{"formula": "substitutional Al at the Si site in an amorphous SiO2 stack between W(110) electrodes with 1.8 extra O/nm²", "case": "in a-SiO2, 9.5 Å from the outermost atomic plane of the electrode at interface 1, coordinated by 4 O, 8.8×10¹³ cm⁻²", "xc": "LAK", "remark": "one site in one model; a lone defect's would differ; not checked against measurements", "formation energy at the electrode's Fermi level (against fcc Al and Si) [eV]": -0.05}